Q: What does optB88-vdW give for ordered PtGe<sub>0.5</sub>Si<sub>0.5</sub>(010) (P2<sub>1</sub>/m, no. 11) (5.5-Å-thick slab)?
A: The average DOS within approximately ±0.2 eV of the Fermi level is 0.470 states/eV per atom.

Q: What does r2SCAN give for CsCl-type HgLa(110) (13.8-Å-thick slab)?
A: The average DOS within approximately ±0.2 eV of the Fermi level is 1.163 states/eV per atom.

Q: What does vdW-DF-cx give for an atomically thin sheet of GeSSe (P2<sub>1</sub>/m, no. 11) (thickness of 2 layers)?
A: The average DOS within approximately ±0.2 eV of the Fermi level is 0.106 states/eV per atom.

Task: estimate the PBE result for InMg<sub>5</sub>(10-10) (P-62m, no. 189) (19.2-Å-thick slab).
Answer: average DOS within approximately ±0.2 eV of the Fermi level 0.480 states/eV per atom